DFT results

When yttrium oxyiodide (YOI) (space group R3̄m, #166) is calculated with r2SCAN+D3(BJ)-ATM, the theoretical band-gap energy is 2.53 eV.
When Cu1 Rh2 Ru1 Sc8 (space group I4/mmm, #139) is calculated with PET-MAD-S 1.6 (machine-learned potential) (remark: without LO-TO splitting), the highest optical phonon frequency at Γ is 259 cm-1.
When GaGeSb (space group R-3m) is calculated with HSE03, the theoretical band-gap energy is 0.00 eV.
We ran DFT-LDA on Zr2InN (space group R-3m) and found that its formation enthalpy is -1.34 eV per atom.